zb-AlN:Ca,Ge with Ca on 12.5% and Ge on 12.5% of cation sites, stress-free, Al36Ca6Ge6N48 SQS supercell, one configuration / r²SCAN+rVV10 / effective coordination number of N: 3.6 / mean bond length of N: 1.905 Å